First-principles data

Calculations on SiCl4 adsorbed on Si-terminated NbSi2(10-12) precovered with 6.5 CH3 per nm² (1.53 nm² cell) with rev-vdW-DF2 (remark: this method missed its lab check on clean surfaces; the surface itself rearranges; may include a further rebuilding of the surface) yield an E_ads (negative if bound) of -0.36 eV and a change in adsorbate binding energy from the clean surface (positive = weakened, negative = strengthened) of 0.04 eV.

With LAK on r2SCAN geometries, we obtain for a Zn atom (bonded to 4 O; 3.63 Å from the defect) at interstitial H (charge -1; as H on metal; nearest metals Zn at 1.7 Å, In at 1.8 Å, Ga at 2.8 Å, Ga at 2.9 Å and Ga at 3.4 Å) in amorphous oxide with a metal composition of In:Ga:Zn = 1:4:1 (remark: such values missed their lab check; a learned potential made the glass; usually not the lowest form at this charge) a zinc-67 quadrupolar coupling C_Q of -18.6 MHz.

With r²SCAN, we obtain for a Zn atom (bonded to 4 O; to 5 O without the defect; 2.45 Å from the defect) at an O vacancy holding one H (charge +1; as H on metal; the missing O was bonded to 1 Ga and 3 Zn; nearest metals Ga at 1.8 Å, Zn at 2.1 Å, Zn at 2.4 Å, Zn at 2.5 Å and In at 3.2 Å) in amorphous oxide with a metal composition of In:Ga:Zn = 3:2:1 (remark: not checked against measurements; a learned potential made the glass; without the cell's charged background, about 0.2 eV higher per unit of positive charge; with the core hole its sign may differ) an initial-state ΔBE(Zn 1s) vs. the Zn mean in the defect-free film of 0.13 eV and a ΔE_B(Zn 1s, initial state) with respect to the same site in the defect-free cell of 0.43 eV.

Calculations on one S atom filling a single Si vacancy 0.7 Å beneath the Si/Ti-terminated (210) facet of TiSi (a > c > b) with BEEF-vdW on rescaled rev-vdW-DF2 geometries (remark: the same calculation in rev-vdW-DF2 missed its lab check on pure metals) yield an incorporation energy of S in place of Si (vs. gaseous H2S less H2 for S, crystalline Si for the removed atom) of -0.36 eV and an E_segr from a like site at 5.0 Å depth to this site (negative if exothermic) of -0.75 eV.

Calculations on an O atom (in O2; bonded to O, and to 2 Pt of the surface) of reacted O3 (split into O2 (on Pt) and O (on Pt)) on adsorbate-free Pt (111) facet (0.94 nm⁻² coverage) with PBEsol ΔSCF on r2SCAN+rVV10 geometries (remark: not checked against measurements; other products may be lower) yield a core-level O 1s binding-energy shift (relative to O bonded to 2 O in gaseous O3, after adding the adsorbate-free surface's work function) of -9.76 eV.

Calculations on Se on O's site in HfO2 in P42/nmc with DD-RSH-CAM (remark: this charge state isn't settled) yield a shortest Se–Hf bond length, q = -2 of 2.51 angstrom, an off-center displacement of Se (charge state -2) of 0.35 angstrom, a shortest Se–Hf bond length, q = -3 of 2.53 angstrom and an off-center displacement of Se (charge state -3) of 0.35 angstrom.

Calculations on a surface Co atom (bonded to 9 Co, and to Si of the adsorbate; level with the adsorbate-free surface's top heavy atom; one of 3 alike) beside the adsorbed product of the step SiHMe3 → SiMe3* + H* on adsorbate-free Co (0001) facet (1.19 nm⁻² coverage) with PBEsol ΔSCF on r2SCAN+rVV10 geometries (remark: its lab check passed, but had no case like this; the product may have lower forms; about the mean of a spin-split line) yield a Co 2p3/2 chemical shift referenced to the substrate's own Co 2p3/2 line of -0.13 eV.

With PBEsol on HSE06 geometries, we obtain for Ge-site Al complexed with Ge-site Si (Al_Ge–Si_Ge) in hexagonal germanium oxide (charge +1, spin 1, about C1 symmetry, nucleus: O with 1 Si at 1.60 Å and 1 Ge at 1.76 Å, 4.94 Å from the atom with the most spin) a ¹⁷O A_iso of -2.26 MHz, an axial component of the ¹⁷O hyperfine tensor, (A∥ − A_iso)/2 of -6.81 MHz, a ¹⁷O C_Q of -5.71 MHz and a Voronoi atomic spin population ρ of 0.085 electrons.

With r2SCAN+rVV10, we obtain for the short-circuited IrAl(001)/wz-Ga0.67Sc0.33N(0001)/IrAl(001) heterostructure with each electrode terminated by its Al plane (single-domain ordered alloy film of 8 cation planes, less abundant cation in zigzag chains, atomically sharp contacts to CsCl-type IrAl strained to the film) (remark: the same calculation in HSE06 missed its lab check) a Schottky barrier for electrons Φ_Bn (P away from the contact) of 0.64 eV, a Schottky barrier for electrons Φ_Bn (P toward the contact) of 1.93 eV, a hole barrier Φ_h at the interface with negative bound polarization charge of 2.85 eV and a hole Schottky barrier height with polarization pointing toward the interface of 1.57 eV.

Calculations on the gas-phase dissociation CoCp(CO)(thf)⁻ (in loosely held pieces) → CoCp(thf)⁻ (as loosely held pieces) + CO (thf: tetrahydrofuran) with ωB97M-V//ωB97X-D3(BJ) (remark: not checked against measurements; spin-contaminated) yield a dissociation energy D_0 of 2.16 eV.

With r2SCAN+rVV10, we obtain for Hf0.5Zr0.5O2 (polar orthorhombic Pca2₁) doped with Pr on 6.25% of the cation sublattice and charge-balanced by vacancies on 1.56% of O sites (zero stress, single Hf15Zr15Pr2O63 SQS, single domain, axis 1 ∥ long axis, axis 3 ∥ P (fluorite reference)) (remark: not checked against measurements) a piezoelectric charge constant d33 of -2.8 pm/V, a piezoelectric charge constant d31 of -2.2 pm/V, a piezoelectric charge constant d32 of -3.0 pm/V, a piezoelectric charge constant d15 of -3.2 pm/V, a piezoelectric charge constant d24 of 7.4 pm/V and a d33,f (clamped film, along c) of -4.53 pm/V.

Calculations on an O atom (neighbours Zn at 1.84 Å (which has 4 O), Zn at 1.92 Å (4 O), Zn at 1.92 Å (4 O)) in amorphous gallium zinc oxide with an atomic Ga:Zn ratio of 1:5 (no defects, quench #4, broadening = 1 eV, energy calibrated to expt. ZnO peak) with r2SCAN with a full core hole (remark: not checked against measurements; a learned potential made the glass) yield an O K-edge absorption cross section at the 1st of 4 peaks of 0.84 Mb, an O K-edge XANES peak height (absolute cross section, 2nd of 4 peaks) of 0.90 Mb, a maximum cross-section of the 3rd of 4 peaks in the O K-edge absorption spectrum of 0.52 Mb and a σ_peak (O K-edge, peak 4 of 4) of 0.43 Mb.

With optB88-vdW//rev-vdW-DF2, we obtain for the reaction CH3CH2OH* → CH2CH2OH* + H* on Ir(111) precovered with 1.9 (Cp) per nm² (1.61 nm² cell) (remark: the same calculation in rev-vdW-DF2 missed its lab check on clean surfaces' barriers; the layer has a lower arrangement that the search missed; it binds differently on the clean surface; the clean surface's cell may differ in width) a transition-state destabilization relative to the clean surface, both energies referenced to the gas (positive = less stable) of 0.28 eV.

With ωB97X-D3(BJ), we obtain for the gas-phase silylation Ir(CH2CHCHCH2)Cp + SiH4 → Ir(CH2CHCHCH2)(SiH3) + CpH (remark: an atom bridges the metal and another atom in the product) an interatomic distance R(Ir-Si) of the newly created bond in the first product of 2.21 angstrom, a Mayer bond order of the new Ir-Si bond in the first product of 1.28 and a q_Hirshfeld(Ir) in product 1 of -0.12 e.

Calculations on the reaction chd* → cyclo[CH2CHCHCHCHCH]* + H* on Ru(0001) precovered with 1.3 PhEt per nm² (1.59 nm² cell, PhEt: ethylbenzene, chd: 1,3-cyclohexadiene) with RPBE//rev-vdW-DF2 (remark: any barrier to entering the layer is left out; the top lies below the separated reactants or products) yield a transition-state energy relative to the gas-phase reactant of -0.11 eV.

Calculations on an H atom (of a hydroxyl; nearest O at 0.987 and 1.90 Å; its O has Zn at 2.08 Å (which has 4 O), Zn at 2.08 Å (4 O), In at 2.17 Å (6 O)) at interstitial H (charge +1; as a hydroxyl; nearest metals Zn at 2.5 Å, Zn at 2.5 Å, In at 2.6 Å, In at 2.7 Å and In at 2.8 Å) in amorphous oxide with a metal composition of In:Ga:Zn = 1:3:2 with r²SCAN (remark: such values missed their lab check, which had only other elements; a learned potential made the glass) yield a C_Q(²H) of 0.229 MHz and an asymmetry parameter of the nuclear quadrupole interaction of 0.02.

Calculations on Ge–Si bond cleavage in GeH(SiH3)2-SiH3 (SiGe cluster model) by OH⁻ and N(CH3)4⁺ in aqueous solution (direct reaction with 1 M pre-associated etchant without forming an adduct, 3 extra explicit solvent waters) with r2SCAN-D4/SMD//B3LYP-D4 (remark: this method missed its lab check) yield a relative Gibbs energy of the pre-reactive complex (25 °C, separated reactants as zero) of 29.8 kJ mol⁻¹, a Gibbs free energy of the first transition state (Ge–O formation, Ge–Si cleavage and H transfer) relative to the separated reactants at 25 °C of 119.3 kJ mol⁻¹, a Gibbs energy with respect to the infinitely separated reactants of the intermediate with the bond cleaved and a new group attached to the centre at 25 °C of 114.0 kJ mol⁻¹, a Gibbs free energy of the second transition state (H transfer) relative to the separated reactants at 25 °C of 109.9 kJ mol⁻¹ and a Gibbs free energy of the product complex relative to the separated reactants at 25 °C of 33.5 kJ mol⁻¹.

With r²SCAN, we obtain for Mg-site Pd (Pd_Mg) in rocksalt magnesia (spin state with total moment 1 μB for defect charge +1 and 2 μB for defect charge 0) (remark: the carrier changes its orbital on the way; such barriers missed their lab check, and real ones can be far lower) a classical thermal barrier for electron capture from the 1D configuration-coordinate model, starting charge state +1 of 1.10 eV, a Marcus barrier for electron capture in charge state +1 of 1.43 eV and a ΔE_b for h⁺ capture (Marcus), initial charge state 0 of 0.02 eV.

Calculations on O interstitial near the Ge(001) interface with GeO2 (inside the amorphous GeO2 film, 5.2 Å off interface 1, 0 state bonded to 1 germanium and 1 oxygen, -2 state bonded to 2 germanium) with HISS (remark: one site in one model; shallow levels aren't counted; the defect moves or rebonds away from this site; its depth differs with its charge) yield a stable charge state q for E_F = E_V (Ge) of 0.00 e and a stable charge state with the Fermi level at the conduction band minimum of Ge of -2 e.

Calculations on an Al atom (in CH3Al; bonded to C, and to 3 O of the surface) of the adsorbed product of the step O-H* + O-AlMe2* → (O)2AlMe* + CH4 (earlier: AlMe3 monomer binds at O-H and loses Me as CH4) on hydroxylated hexagonal La2O3(0001) (10.0 OH/nm²) (0.83 nm⁻² coverage) with r2SCAN+rVV10 (remark: one of several forms of this termination; the surface is metastable, as it has a lower form; the product may have lower forms) yield a bond distance R(Al–C) of 1.96 angstrom, a shortest Al(adsorbate)–O(surface) bond length of 1.76 angstrom, a d_max(Al–O) to the surface of 1.84 angstrom and a height along the surface normal, measured from the adsorbate-free slab's topmost heavy atom of 0.6 angstrom.

With r2SCAN+rVV10, we obtain for the reaction O-H* + Sb(NMe2)3 → O-Sb(NMe2)2* + HNMe2 (first ligand exchange) on hydroxylated α-Al2O3(0001), with 15.3 bridging OH per nm² (1.37 nm² cell) a TS distance between the H and N atoms that become bonded of 1.13 angstrom, a TS distance between the Sb and O atoms that become bonded of 2.86 angstrom, a transition-state interatomic distance of the O–H bond broken in the reaction of 1.45 angstrom, a transition-state interatomic distance of the Sb–N bond broken in the reaction of 2.19 angstrom and a lower bound on the magnitude of the imaginary frequency at the transition state of 134 cm-1.

Calculations on polar orthorhombic (Pca21) Hf0.5Zr0.5O2 with Mg on 6.25% of the cation sites and compensating vacancies on 3.12% of the O sites ((111) film at +2% biaxial strain, one quasi-random Hf15Zr15Mg2O62 cell, uniform polarization reversal through the tetragonal structure) with LDA (remark: the same calculation in r2SCAN+rVV10 missed its lab check; the tetragonal structure is distorted; real films switch at far lower fields) yield an intrinsic coercive field for forward switching, from the steepest slope of the energy path of 7.0 MV/cm and a backward intrinsic coercive field (maximum-slope estimate from the switching path) of 9.5 MV/cm.

With r²SCAN, we obtain for polar orthorhombic (Pca21) ZrO2 with Y on 6.25% of the cation sites and Cl on 3.12% of the anion sites (stress-free, one quasi-random Zr30Y2O62Cl2 cell) a mean strain-clamped static permittivity, electronic plus ionic of 27.0, an ε_aa(0) at fixed strain, a being the long axis of 22.9, a clamped static relative permittivity along b of 28.5 and an ε_c at fixed strain (static, polar axis) of 29.4.

Calculations on the second intermediate in the aqueous cleavage of the Si-O bond of Si(CF3)(OH)2-OSiH3 (a cluster model of a low-k film or a silane's monolayer) by H3PO4 (3 further explicit waters, etchant at 1 mol/L, associative path; at this point: adduct) with ωB97M-V/SMD//B3LYP-D4 yield a Wiberg bond index (WBI) for the Si-O bond to the departing group of 0.39, an IAO atomic charge at the Si centre of 1.75 e and an IAO atomic charge on the departing O atom of -0.85 e.